- the aqueous cleavage of the Ge-Ge bond of GeH2(GeH3)-GeH3 (a cluster model of germanium) by OH⁻, 3 further explicit waters, etchant at 1 mol/L, direct path with no adduct: PBE0-D3(BJ)/SMD//B3LYP-D4 (remark: this method missed its lab check; ωB97M-V's barriers for Ge and SiGe are far above those from measured etch rates) ΔG‡ at 25 °C (maximum rise in G from the reactants or any prior minimum) 107.4 kJ/mol, lg(k/s⁻¹) per bond from Eyring theory at 25 °C and c(etchant) = 1 mol/L -6.0
- acid hydrolysis of the Si–N bond in the silicon nitride cluster model Si(OH)3-NHSiH3 by H3O⁺ in aqueous solution, associative alternative to the lowest reaction path identified, at 1 M etchant with 3 more explicit waters: LC-ωPBE-D3(BJ)/SMD//B3LYP-D4 (remark: this method missed its lab check; ωB97M-V's Si-N barriers are far below those from measured etch rates) ΔG‡ at 25 °C (maximum rise in G from the reactants or any prior minimum) 49.2 kJ/mol
- Si–O bond cleavage in the silicon cluster model SiH(SiH3)2-OH by HF in aqueous solution, 3 added explicit waters, c(etchant) = 1 mol/L, along the associative path: ωB97M-V/C-PCM//B3LYP-D4 (remark: this method missed its lab check) ΔG‡ at 25 °C (maximum rise in G from the reactants or any prior minimum) 67.8 kJ/mol, lg(k/s⁻¹) per bond from Eyring theory at 25 °C and c(etchant) = 1 mol/L 0.9
- OH⁻-induced Si–Si cleavage of SiH2(OH)-SiH2OH in water (cluster model for Si), 3 added explicit waters, c(etchant) = 1 mol/L, along the associative path: DLPNO-CCSD(T)/CBS//B3LYP-D4 plus ωB97M-V/SMD solvation (remark: this method missed its lab check) ΔG‡ at 25 °C (maximum rise in G from the reactants or any prior minimum) 53.6 kJ/mol, lg(k/s⁻¹) per bond from Eyring theory at 25 °C and c(etchant) = 1 mol/L 3.4
- aqueous-phase Ga–O bond scission by HF + H3O⁺ in the Ga2O3 model cluster Ga(OH)2(H2O)-OGa(OH)2(H2O), 3 extra explicit H2O, [preassociated etchant] = 1 M, via initial coordination of the entering group to the metal: PBE0-D3(BJ)/SMD//B3LYP-D4 (remark: this method missed its lab check; the metal has fewer neighbors than in many solids, so may react far more easily than its film; the metal may hold too few waters; ωB97M-V's barriers on metals are below measured ones; forms with a further bridge, which can be much lower, were left out) ΔG‡ at 25 °C (maximum rise in G from the reactants or any prior minimum) 46.2 kJ/mol, log10 of the per-bond transition state theory rate in s⁻¹ at 25 °C with 1 M preformed etchant complex 4.7
- the aqueous cleavage of the Si-Si bond of Si(SiH3)(OH)2-SiH3 (a cluster model of silicon) by H3PO4, 3 further explicit waters, etchant at 1 mol/L, direct path with no adduct: ωB97M-V/C-PCM//B3LYP-D4 (remark: this method missed its lab check) ΔG‡ at 25 °C (maximum rise in G from the reactants or any prior minimum) 95.9 kJ/mol, lg(k/s⁻¹) per bond from Eyring theory at 25 °C and c(etchant) = 1 mol/L -4.0
- the aqueous cleavage of the Si-O bond of Si(OH)2F-OSi(OH)3 (a cluster model of SiO2) by OH⁻, 2 further explicit waters, etchant at 1 mol/L, an alternative to the lowest path found, associative path: PBE0-D3(BJ)/SMD//B3LYP-D4 (remark: this method missed its lab check) ΔG‡ at 25 °C (maximum rise in G from the reactants or any prior minimum) 45.6 kJ/mol
- the aqueous cleavage of the Si-Si bond of SiH(SiH3)2-SiH3 (a cluster model of silicon) by HF, 3 further explicit waters, etchant at 1 mol/L, direct path with no adduct: ωB97M-V/C-PCM//B3LYP-D4 (remark: this method missed its lab check) ΔG‡ at 25 °C (maximum rise in G from the reactants or any prior minimum) 129.0 kJ/mol, lg(k/s⁻¹) per bond from Eyring theory at 25 °C and c(etchant) = 1 mol/L -9.8
- aqueous cleavage of the Si-O bond of Si(OH)3-OC2H5 (a cluster model of deposited SiO2) by HF2⁻, 3 added explicit waters, c(etchant) = 1 mol/L, along the associative path: ωB97M-V/SMD//B3LYP-D4 (remark: this method missed its lab check) ΔG‡ at 25 °C (maximum rise in G from the reactants or any prior minimum) 46.9 kJ/mol, lg(k/s⁻¹) per bond from Eyring theory at 25 °C and c(etchant) = 1 mol/L 4.6, dilute-limit log k at 25 °C (k = second-order Eyring rate constant per bond in M⁻¹ s⁻¹) 4.6
- aqueous cleavage of the Si-H bond of Si(SiH3)(CH3)(OH)-H (a cluster model of silicon with carbon) by F⁻, 3 added explicit waters, c(etchant) = 1 mol/L, along the associative path: LC-ωPBE-D3(BJ)/SMD//B3LYP-D4 (remark: this method missed its lab check) ΔG‡ at 25 °C (maximum rise in G from the reactants or any prior minimum) 94.3 kJ/mol, lg(k/s⁻¹) per bond from Eyring theory at 25 °C and c(etchant) = 1 mol/L -3.7
- aqueous H2O2 etch step on an oxidized Zr nitride surface (cluster Zr(OH)3-NHZr(OH)3, Zr-N bond broken, O-O bond kept), 3 additional explicit waters, etchant concentration 1 mol/L, via initial coordination of the entering group to the metal: ωB97M-V/SMD//B3LYP-D4 (remark: this method missed its lab check; the metal has fewer neighbors than in many solids, so may react far more easily than its film; the metal may hold too few waters; ωB97M-V's barriers on metals are below measured ones; forms with a further bridge, which can be much lower, were left out) ΔG‡ at 25 °C (maximum rise in G from the reactants or any prior minimum) 56.6 kJ/mol, lg(k/s⁻¹) per bond from Eyring theory at 25 °C and c(etchant) = 1 mol/L 2.9
- Ge–Ge bond-breaking reaction between water and GeH(GeH3)(SiH3)-GeH3 (a cluster representing SiGe) under aqueous conditions, direct pathway with no adduct intermediate, in pure water, 3 extra water molecules treated explicitly: ωB97M-V/C-PCM//B3LYP-D4 (remark: this method missed its lab check; a lower path may exist; ωB97M-V's barriers for Ge and SiGe are far above those from measured etch rates) ΔG‡ at 25 °C (maximum rise in G from the reactants or any prior minimum) 195.8 kJ/mol, log10 k (Eyring, per bond, k in s⁻¹, 25 °C, pure water) -21.5
- oxidation of the Si-Si linkage in Si(SiH3)F2-SiH3 (a molecular model of silicon) in aqueous media with H2SO5 as the oxidant, 3 further explicit waters, etchant at 1 mol/L, its parts already together, an alternative to the lowest path found, one-step oxidation: LC-ωPBE-D3(BJ)/SMD//B3LYP-D4 (remark: this method missed its lab check; a structure keeps a stray imaginary mode) ΔG‡ at 25 °C (maximum rise in G from the reactants or any prior minimum) 116.0 kJ/mol
- H2SO4-assisted Si-O hydrolysis step in aqueous etching of SiO2 (modeled by the Si(OSiH3)2(OH)-OSiH3 cluster), associative mechanism, not the lowest pathway located, 3 additional explicit waters, preformed etchant complex at 1 mol/L: r2SCAN-D4/SMD//B3LYP-D4 (remark: this method missed its lab check) ΔG‡ at 25 °C (maximum rise in G from the reactants or any prior minimum) 75.6 kJ/mol
- acid hydrolysis of the Si–C bond in SiF3-CH2SiH3 (a cluster model of SiC or SiCO) by H3O⁺ in aqueous solution, 3 added explicit waters, c(etchant) = 1 mol/L, along the associative path: r2SCAN-D4/SMD//B3LYP-D4 (remark: this method missed its lab check; probably too high, as the hydronium must stay beside the bond) ΔG‡ at 25 °C (maximum rise in G from the reactants or any prior minimum) 165.6 kJ/mol, lg(k/s⁻¹) per bond from Eyring theory at 25 °C and c(etchant) = 1 mol/L -16.2
- cleavage of the Ge–Si bond by aqueous F⁻ in the Ge(GeH3)2(OH)-SiH3 cluster model of SiGe, 1 M etchant, +3 explicit H2O, direct reaction, no adduct formed: PBE0-D3(BJ)/SMD//B3LYP-D4 (remark: this method missed its lab check; ωB97M-V's barriers for Ge and SiGe are far above those from measured etch rates) ΔG‡ at 25 °C (maximum rise in G from the reactants or any prior minimum) 140.6 kJ/mol, lg(k/s⁻¹) per bond from Eyring theory at 25 °C and c(etchant) = 1 mol/L -11.8
- attack by HF(aq) on the SiON model cluster Si(OSiH3)2(NH2)-NHSiH3 with rupture of the Si–N bond, 3 added explicit waters, c(etchant) = 1 mol/L, along the associative path: r2SCAN-D4/SMD//B3LYP-D4 (remark: this method missed its lab check; probably overstates the barrier, as another protonated group would leave first; ωB97M-V's Si-N barriers are far below those from measured etch rates) ΔG‡ at 25 °C (maximum rise in G from the reactants or any prior minimum) 42.1 kJ/mol, lg(k/s⁻¹) per bond from Eyring theory at 25 °C and c(etchant) = 1 mol/L 5.4
- the aqueous cleavage of the Si-O bond of Si(OH)-O at a corner of the cage Si4O6, whose other corners bear H (a cluster model of SiO2) by F⁻, 3 further explicit waters, etchant at 1 mol/L, associative path: r2SCAN-D4/SMD//B3LYP-D4 (remark: this method missed its lab check) ΔG‡ at 25 °C (maximum rise in G from the reactants or any prior minimum) 27.8 kJ/mol, lg(k/s⁻¹) per bond from Eyring theory at 25 °C and c(etchant) = 1 mol/L 7.9
- Si–H cleavage reaction of Si(OH)F2-H with HF2⁻ in water, associative alternative to the lowest reaction path identified, at 1 M etchant with 3 more explicit waters: ωB97M-V/SMD//B3LYP-D4 (remark: this method missed its lab check) ΔG‡ at 25 °C (maximum rise in G from the reactants or any prior minimum) 61.5 kJ/mol
- aqueous Ge-H bond oxidation with AcOOH as the oxidant in the Ge(SiH3)3-H cluster used to model SiGe, 3 additional explicit water molecules, 1 M etchant, single-step oxidation: PBE0-D3(BJ)/SMD//B3LYP-D4 (remark: this method missed its lab check; B3LYP-D4 and ωB97M-V disagree, so the saddle may be misplaced; ωB97M-V's barriers for Ge and SiGe are far above those from measured etch rates) ΔG‡ at 25 °C (maximum rise in G from the reactants or any prior minimum) 97.9 kJ/mol, lg(k/s⁻¹) per bond from Eyring theory at 25 °C and c(etchant) = 1 mol/L -4.4
- the aqueous cleavage of the Si-N bond of Si(NH2)2F-NHSiH3 (a cluster model of silicon nitride) by HF, no further explicit waters, etchant at 1 mol/L, associative path: LC-ωPBE-D3(BJ)/SMD//B3LYP-D4 (remark: this method missed its lab check; probably overstates the barrier, as another protonated group would leave first; ωB97M-V's Si-N barriers are far below those from measured etch rates) Gibbs free energy barrier at 25 °C (largest rise from the reactants or any preceding minimum, including off-path minima) 122.3 kJ/mol, lg(k/s⁻¹) per bond from Eyring theory at 25 °C and c(etchant) = 1 mol/L -8.6
- H2PO4⁻-assisted hydrolysis of the Si–O bond in Si(OH)2F-OSiH3 (SiO2 cluster model) in aqueous solution, associative alternative to the lowest reaction path identified, at 1 M etchant with 3 more explicit waters: ωB97M-V/C-PCM//B3LYP-D4 (remark: this method missed its lab check) ΔG‡ at 25 °C (maximum rise in G from the reactants or any prior minimum) 54.3 kJ/mol
- cleavage of the Si–Sn bond by aqueous F⁻ in the SiF3-SnH3 cluster model of SiGeSn, 3 added explicit waters, c(etchant) = 1 mol/L, along the associative path: LC-ωPBE-D3(BJ)/SMD//B3LYP-D4 (remark: this method missed its lab check; rough, as its top isn't a saddle) ΔG‡ at 25 °C (maximum rise in G from the reactants or any prior minimum) 31.7 kJ/mol, lg(k/s⁻¹) per bond from Eyring theory at 25 °C and c(etchant) = 1 mol/L 7.2
- the aqueous cleavage of the Hf-O bond of Hf(OH)3-OAl(OH)2(H2O) (a cluster model of doped or mixed HfO2) by OH⁻, 3 further explicit waters, etchant at 1 mol/L, hydrolysis: r2SCAN-D4/SMD//B3LYP-D4 (remark: this method missed its lab check; the metal has fewer neighbors than in many solids, so may react far more easily than its film; the metal may hold too few waters; ωB97M-V's barriers on metals are below measured ones; forms with a further bridge, which can be much lower, were left out) ΔG‡ at 25 °C (maximum rise in G from the reactants or any prior minimum) 39.8 kJ/mol, lg(k/s⁻¹) per bond from Eyring theory at 25 °C and c(etchant) = 1 mol/L 5.8
- aqueous cleavage of the Sn-O bond of Sn(CH3)(OH)2-OSn(OH)2CH3 (a cluster model of a tin-oxo resist) by F⁻, 3 additional explicit waters, etchant concentration 1 mol/L, via initial coordination of the entering group to the metal: PBE0-D3(BJ)/SMD//B3LYP-D4 (remark: this method missed its lab check; the metal has fewer neighbors than in many solids, so may react far more easily than its film; the metal may hold too few waters; ωB97M-V's barriers on metals are below measured ones; forms with a further bridge, which can be much lower, were left out) ΔG‡ at 25 °C (maximum rise in G from the reactants or any prior minimum) 33.1 kJ/mol, lg(k/s⁻¹) per bond from Eyring theory at 25 °C and c(etchant) = 1 mol/L 7.0
- the aqueous cleavage of the Ge-Ge bond of GeH(GeH3)F-GeH3 (a cluster model of germanium) by OH⁻, 3 further explicit waters, etchant at 1 mol/L, associative path: ωB97M-V/C-PCM//B3LYP-D4 (remark: this method missed its lab check; ωB97M-V's barriers for Ge and SiGe are far above those from measured etch rates) ΔG‡ at 25 °C (maximum rise in G from the reactants or any prior minimum) 86.6 kJ/mol, lg(k/s⁻¹) per bond from Eyring theory at 25 °C and c(etchant) = 1 mol/L -2.4
- wet-etch step in which HCl in water breaks the Si-O bond of the SiO2 cluster model Si(OH)2F-OSiH3, associative mechanism, not the lowest pathway located, 3 additional explicit waters, preformed etchant complex at 1 mol/L: LC-ωPBE-D3(BJ)/SMD//B3LYP-D4 (remark: this method missed its lab check) ΔG‡ at 25 °C (maximum rise in G from the reactants or any prior minimum) 92.2 kJ/mol
- the aqueous cleavage of the Ge-H bond of GeH(GeH3)2-H (a cluster model of germanium) by F⁻, 1 further explicit water, etchant at 1 mol/L, direct path with no adduct: ωB97M-V/C-PCM//B3LYP-D4 (remark: this method missed its lab check; with so few waters the separated reactants lie too high, so the etchant seems too reactive; ωB97M-V's barriers for Ge and SiGe are far above those from measured etch rates) ΔG‡ at 25 °C (maximum rise in G from the reactants or any prior minimum) 162.4 kJ/mol, lg(k/s⁻¹) per bond from Eyring theory at 25 °C and c(etchant) = 1 mol/L -15.7
- HF2⁻-mediated Si–O bond scission in aqueous Si(OH)3-OZr(OH)3 (a molecular model of zirconium silicate), 3 added explicit waters, c(etchant) = 1 mol/L, along the associative path: ωB97M-V/SMD//B3LYP-D4 (remark: this method missed its lab check; the metal has fewer neighbors than in many solids, so may react far more easily than its film; the metal may hold too few waters; forms with a further bridge, which can be much lower, were left out) ΔG‡ at 25 °C (maximum rise in G from the reactants or any prior minimum) 45.8 kJ/mol, lg(k/s⁻¹) per bond from Eyring theory at 25 °C and c(etchant) = 1 mol/L 4.8
- the aqueous cleavage of the Si-Si bond of Si(GeH3)2(OH)-SiH3 (a cluster model of SiGe) by HF, 3 further explicit waters, etchant at 1 mol/L, an alternative to the lowest path found, associative path: r2SCAN-D4/SMD//B3LYP-D4 (remark: this method missed its lab check) ΔG‡ at 25 °C (maximum rise in G from the reactants or any prior minimum) 94.7 kJ/mol
- HF-assisted hydrolysis of the Si-Br bond of SiH2(SiH3)-Br (cluster model of halogen-etched Si) in water, with 3 extra explicit water molecules and 1 M etchant, via a direct route with no adduct, other than the lowest route identified: ωB97M-V/C-PCM//B3LYP-D4 (remark: this method missed its lab check; rough, as a constrained structure stands in for a saddle) ΔG‡ at 25 °C (maximum rise in G from the reactants or any prior minimum) 43.9 kJ/mol
- the aqueous cleavage of the Si-O bond of SiF2-O in the ring SiF2O(SiH2O)2 (a cluster model of strained SiO2) by H3PO4, 3 further explicit waters, etchant at 1 mol/L, an alternative to the lowest path found, associative path: LC-ωPBE-D3(BJ)/SMD//B3LYP-D4 (remark: this method missed its lab check) ΔG‡ at 25 °C (maximum rise in G from the reactants or any prior minimum) 40.6 kJ/mol